Calculated properties

| Compound | Space group | System | Functional | Remark | Result | lab value |
|---|---|---|---|---|---|---|
| InSb (indium monoantimonide) | - | (110) face, 9.4 Å thick film | GGA-PBE | - | electron affinity 3.86 eV | electron affinity = 4.59 eV (single crystal, (110) face, photoelectric threshold minus gap) |
| PdHf2 | Fm-3m | - | AM05 | - | density of states within about 0.4 eV of the Fermi level 1.328 states/eV per atom | - |
| Sc2TaNbO8(010) | Cmmm, orthorhombic | 10.4 Å thick film | GGA-PBEsol | - | electron affinity 5.14 eV | - |
| Y3ScO6 | R3, rhombohedral | cadmium atom occupying an yttrium lattice site (site 3 of 3), 1/9 substitution | GGA-PBE | - | net spin moment of the cell 1 μB; largest spin moment on one atom 0.115 μB | - |
| Li2CoTiO4 | C2/m | Ni substituting for Li, 25% Ni | optB88-vdW | - | calculated gap between filled and empty levels 0.151 eV | - |
| GeSi9 | Cm | neutral Si interstitial, 30-atom cell, Si-rich | PET-OMAD-S (machine-learned potential) | - | defect formation energy 3.36 eV | - |
| VTaO4 | Pmma, orthorhombic | - | HSE03 | - | net moment 0.33 μB/atom | - |
| GdYN2(110) | P4/mmm, tetragonal | 7.3 Å thick film | GGA-PBEsol | - | work function 2.89 eV | - |
| ordered Mg0.75Cd0.25Cu2 | P-4m2, tetragonal | - | MACE-MPA-0 (machine-learned potential) | - | energy of formation -0.12 eV/atom | - |
| BAlP2 | R3m | (11-20) surface, 7.0 Å film | revTPSS | - | electron affinity 4.55 eV | - |
| ordered W0.25Mo0.75N | P-6m2, hexagonal | neutral hydrogen in an interstitial position, 32-atom host supercell | vdW-DF-C09 | - | density of states within about 0.4 eV of the Fermi level 0.401 states/eV per atom | - |
| Sn3Ge2SiN8 | Pm, monoclinic | neutral tin interstitial, 28-atom simulation cell, with respect to the elemental phases | DFT-LDA | doubtful: it includes the strain energy of another functional's geometry | defect formation energy 1.96 eV | - |
| TaMoS3Se | P3m1, trigonal | iodine atom occupying a sulfur lattice site (site 1 of 3), 1/12 substitution | vdW-DF-cx | - | density of states within about 0.4 eV of the Fermi level 0.243 states/eV per atom | - |
| RuCuAl | F-43m, cubic | gallium atom occupying an aluminum lattice site, 1/8 substitution | GGA-PBE | - | substitution energy 0.36 eV | - |
| elemental silicon-XII | - | neutral lattice vacancy (site 1 of 2), 32-atom simulation cell, with respect to the elemental phases | modified Tersoff (force field) | doubtful: it relaxed to a cell whose proportions differ from the given one's by over 8% | defect formation energy 1.42 eV | - |
| ordered Ga0.5Al0.5P(010) | Pmc21, orthorhombic | 20.0 Å thick film | HSE06@PBE | - | ionization energy 5.87 eV | - |